DFT results

Crystal	Space group	Case	Functional	Proportion of lattice thermal conductivity due to intermode tunnelling at room temperature (Boltzmann transport, ML interatomic potential, modified mass for one element) [%]	Relative contribution of four-phonon processes to the scattering of heat-carrying modes at room temperature, from the Boltzmann transport equation with a machine-learned potential and one element's atomic mass modified [%]	Mean free path Λ_50 at which the normalized cumulative κ_lat reaches 0.5 (BTE with an ML potential, one element's mass modified, T = 300 K) [nm]	a-axis phonon thermal conductivity κ_ph at room temperature (Boltzmann transport, machine-learned force field, one element's mass artificially changed) [W/m-K]	κ_L along b at room temperature (BTE, MLIP, one element's mass modified) [W/m-K]	Lattice thermal conductivity along the c axis at room temperature (BTE, machine-learning potential) with the atomic mass of one element changed [W/m-K]
MgSrRaP2	Cmc21	temperature: 300, mass of: Ra, mass: 137.3	Boltzmann equation in PET-MAD, on a structure that the potential relaxed and DFT didn't, with Ra's mass set to 137.3	5.51	12.4	25.1	2.72	1.54	1.53
YVO4	I41/amd	temperature: 300, grain: 20, mass of: Y, mass: 45.0	Boltzmann equation in PET-MAD, on a structure that the potential relaxed and DFT didn't, with Y's mass set to 45	4.52	10.2	26.5	9.08	9.08	15.98